H-terminated Si(100)-(2×1) (one H per dimer atom), band of the symmetric N-C stretch of CH3 bonded to N (mixed with the rock of CH3 bonded to N; 2 modes per cell) at the reacting site after the step Si-H* + HfCp(NMe2)3 → Si-Hf(C5H5)(NMe2)2* + HNMe2, A_cell = 1.2 nm² | DFT (PBEsol) (remark: the product may have lower forms) | average length of the stretching bonds: 1.447 Å
fluorinated monoclinic ZrO2(-111), with 18.0 F per nm², band of the Zr-F stretch of F bonded to Zr (6 modes per cell), A_cell = 1.3 nm² | rev-vdW-DF2 | average length of the stretching bonds: 1.900 Å